crystal  space group  system  theory  remark  result
Co2PBr  P-6m2  (11-20) surface plane, t_film = 4.9 Å  PBEsol  -  theoretical E_gap 0.00 eV
Zr4N4Cl3I  -  freestanding sheet  r2SCAN  doubtful  electron affinity 4.62 eV
TiSi3O8  Immm  N substituting for O (site 2 of 3), 1 in 24  PBE  doubtful: it includes the strain energy of another functional's geometry  ΔE_sub 4.51 eV
In3NPAs  Imm2  (100) surface plane, t_film = 8.0 Å  PBE  -  theoretical E_gap 0.00 eV
FeB4  Pnnm  -  r2SCAN  -  DOS within ~0.2 eV of E_F 0.342 states/eV per atom
In2GaSb2As  Cm  (010) surface plane, t_film = 4.5 Å  PBEsol  -  electron affinity 3.64 eV
Pb2Sn2Te3Se  I4/mmm  -  PBEsol  -  mass density 7.401 g/cm^3; average nearest-neighbor distance 3.095 Å; cell length a 6.308 Å; cell length c 12.56 Å; mean nearest-neighbour (NN) distance of tellurium for a coordination number of 6 3.164 Å; mean nearest-neighbour (NN) distance of selenium for a coordination number of 6 3.108 Å
Ga4AlAs4Sb  Cm  -  MACE-MPA-0 (machine-learned potential)  -  bulk modulus B_0 60 GPa